First-principles data

With revTPSS, we obtain for HfZr<sub>7</sub>C<sub>2</sub>N<sub>6</sub> (space group No. 6) (remark: doubtful: it includes the strain energy of another functional's geometry) a ΔH<sub>mix</sub> relative to Hf<sub>4</sub>CN<sub>3</sub> (R-3m) and Zr<sub>4</sub>CN<sub>3</sub> (R-3m) of 2.216 meV atom⁻¹.